At the DFT (r2SCAN) level, Cu3TeS2 [C2/m] shows a reflectance (λ = 450 nm) of 28 %, a reflectance (λ = 550 nm) of 39 %, a reflectance (λ = 633 nm) of 40 % and a reflectance (λ = 650 nm) of 40 %.
According to DFT (r2SCAN), Ni2Pd [Fd-3m] has a reflectance (λ = 450 nm) of 68 %, a reflectance (λ = 550 nm) of 64 %, a reflectance (λ = 633 nm) of 60 % and a reflectance (λ = 650 nm) of 62 %.
At the DFT (r2SCAN) level, Ni3ZrSc2 [Cmmm] shows a reflectance (λ = 450 nm) of 41 %, a reflectance (λ = 550 nm) of 40 %, a reflectance (λ = 633 nm) of 39 % and a reflectance (λ = 650 nm) of 40 %.
According to DFT (r2SCAN), Ta4C2SbP [P-6m2] has a reflectance (λ = 450 nm) of 52 %, a reflectance (λ = 550 nm) of 54 %, a reflectance (λ = 633 nm) of 55 % and a reflectance (λ = 650 nm) of 55 %.
At the DFT (r2SCAN) level, Nb2Ru [P-3m1] shows a reflectance (λ = 450 nm) of 63 %, a reflectance (λ = 550 nm) of 67 %, a reflectance (λ = 633 nm) of 68 % and a reflectance (λ = 650 nm) of 69 %.
At the DFT (r2SCAN) level, InAgHf2 [P4/mmm] shows a reflectance (λ = 450 nm) of 43 %, a reflectance (λ = 550 nm) of 46 %, a reflectance (λ = 633 nm) of 56 % and a reflectance (λ = 650 nm) of 58 %.
At the DFT (r2SCAN) level, ZrCoGe [P4/nmm] shows a reflectance (λ = 450 nm) of 43 %, a reflectance (λ = 550 nm) of 45 %, a reflectance (λ = 633 nm) of 50 % and a reflectance (λ = 650 nm) of 51 %.
According to DFT (r2SCAN), GaPt2Mg6 [Immm] has a reflectance (λ = 450 nm) of 69 %, a reflectance (λ = 550 nm) of 76 %, a reflectance (λ = 633 nm) of 76 % and a reflectance (λ = 650 nm) of 76 %.
At the DFT (r2SCAN) level, Rh10GeAs4 [R-3m] shows a reflectance (λ = 450 nm) of 40 %, a reflectance (λ = 550 nm) of 50 %, a reflectance (λ = 633 nm) of 48 % and a reflectance (λ = 650 nm) of 48 %.
According to DFT (r2SCAN), Al3AgY [I4mm] has a reflectance (λ = 450 nm) of 57 %, a reflectance (λ = 550 nm) of 57 %, a reflectance (λ = 633 nm) of 59 % and a reflectance (λ = 650 nm) of 59 %.
According to DFT (r2SCAN), Co2ScSb [Fm-3m] has a reflectance (λ = 450 nm) of 47 %, a reflectance (λ = 550 nm) of 57 %, a reflectance (λ = 633 nm) of 52 % and a reflectance (λ = 650 nm) of 51 %.
According to DFT (r2SCAN), AlInTi4C2 [P-6m2] has a reflectance (λ = 450 nm) of 47 %, a reflectance (λ = 550 nm) of 49 %, a reflectance (λ = 633 nm) of 49 % and a reflectance (λ = 650 nm) of 48 %.